ordered Ga0.5Al0.5Te0.375Se0.625 (space group #156), P-on-Se substitution (PSe) (site 2 of 5), 1 in every 20 substituted by rVV10 (remark: doubtful: the moment doesn't fit the electron count, so bands are partly filled on this k-mesh) → net μ_spin per cell 0.556 Bohr magnetons, largest atomic spin magnetic moment 0.078 Bohr magnetons
monoclinic Cu2SiS3 (space group Cc), Mo substituting for Si, 1 in 6 by DFT-LDA → net μ_spin per cell 2 Bohr magnetons, largest atomic spin magnetic moment 1.468 Bohr magnetons
CsTlIn2I4 (space group #10), neutral vacant I site (VI) (next to 1 Cs, 3 In and 2 Tl), supercell of 32 atoms by GGA-PBEsol → net μ_spin per cell 1 Bohr magnetons, largest atomic spin magnetic moment 0.151 Bohr magnetons
ordered MoS0.5Te1.5 (space group #187), neutral Mo-on-Te antisite (MoTe) (site 1 of 3), supercell of 48 atoms by GAM (remark: doubtful: the moment doesn't fit the electron count, so bands are partly filled on this k-mesh) → net μ_spin per cell 1.802 Bohr magnetons, largest atomic spin magnetic moment 1.160 Bohr magnetons
Cs2KRhF6 (space group Fm-3m), neutral Cs vacancy, 40-atom cell by r2SCAN+D3(BJ)-ATM → net μ_spin per cell 1 Bohr magnetons, largest atomic spin magnetic moment 0.168 Bohr magnetons
LiAgAl2S4 (space group #82), P-on-S substitution (PS), 1 in every 16 substituted by GGA-PBEsol → net μ_spin per cell 1 Bohr magnetons, largest atomic spin magnetic moment 0.313 Bohr magnetons
Cd6SSe2Te3 (space group #115), neutral Cd-on-Te antisite (CdTe) (site 1 of 2), supercell of 24 atoms by r²SCAN → net μ_spin per cell 0.000 Bohr magnetons, largest atomic spin magnetic moment 0.000 Bohr magnetons
Hg2Zn5S6Te (space group #160), Bi-on-S substitution (BiS) (site 2 of 6), 1 in every 18 substituted by optB88-vdW (remark: doubtful) → net μ_spin per cell 0.432 Bohr magnetons, largest atomic spin magnetic moment 0.179 Bohr magnetons
InGa5S6 (space group #156), Cd-on-In substitution (CdIn), 1 in every 4 substituted by r2SCAN+D3(BJ) → net μ_spin per cell 1 Bohr magnetons, largest atomic spin magnetic moment 0.078 Bohr magnetons
RbSbS2 (space group #2), As-on-S substitution (AsS) (site 3 of 4), 1 in every 16 substituted by GGA-PBEsol → net μ_spin per cell 1 Bohr magnetons, largest atomic spin magnetic moment 0.372 Bohr magnetons
RbKS (space group #62), Ca-on-Rb substitution (CaRb), 1 in every 8 substituted by r2SCAN+D3(BJ)-ATM → net μ_spin per cell 0.996 Bohr magnetons, largest atomic spin magnetic moment 0.130 Bohr magnetons
cadmium sulfide (CdS) (space group #186), neutral vacant Cd site (VCd) (site 1 of 2), supercell of 32 atoms by r²SCAN → net μ_spin per cell 1.994 Bohr magnetons, largest atomic spin magnetic moment 0.300 Bohr magnetons